First-principles data

Formula  Symmetry  System  Functional  Result
PbMn2I6  C2/m  sheet, 2 layers  SevenNet-l3i5+D3(BJ) (machine-learned potential)  cleavage energy 0.2 J/m2
orthorhombic HgBe3Te2S2  Cmm2  -  HSE06 hybrid DFT  bulk modulus 66 GPa
triclinic V9Te8  P1  -  r2SCAN meta-GGA  lattice constant a 7.121 Å; lattice constant b 7.210 Å; lattice constant c 7.571 Å
orthorhombic AlIn6Sb7  Imm2  neutral vacancy on the indium sublattice (site 2 of 3), 28 atoms/cell  r2SCAN meta-GGA  mean outward shift of the defect site's first shell of neighbours -0.366 Å; largest shift of a host atom 0.514 Å
Rb2LiIrH6  P-3m1  (11-20) surface, 11.8 Å film  HSE06 hybrid DFT  ionization potential 4.9 eV
elpasolite FeNaK2F6  -  neutral vacancy on the sodium sublattice, 40 atoms/cell  DSH  calculated widest gap near the Fermi level 5.423 eV; net spin moment of the cell 19 μB; largest spin moment on one atom 4.547 μB
Pt2Pd4GeSi2  P1  Ni substituting for Pt (3-fold site), 1 in 6  r2SCAN meta-GGA  density of states within about 0.4 eV of the Fermi level 0.219 states/eV per atom
tetragonal ditungsten boride  I4/mcm  iridium on the tungsten site, 1 of 16 replaced  r2SCAN meta-GGA  density of states within about 0.4 eV of the Fermi level 0.461 states/eV per atom
tetragonal Zn4CsPAs2  P4/mmm  -  N12  volume 22 Å³/atom
(110)-oriented tetragonal Ga2PBi surface  I-42d  10.4 Å thin film  DFT (PBEsol)  electron affinity 4.2 eV
rhombohedral SrGe2P2  R-3m  ultrathin sheet, 1-layer-thick film  BEEF-vdW  formation energy -0.4 eV/atom
triclinic GaCd4P7  P1  intermediate pair configuration  HSE06 hybrid DFT  lattice constant a 7.559 Å; lattice constant b 7.562 Å; lattice constant c 10.11 Å; shortest distance between the two Ga atoms 3.398 Å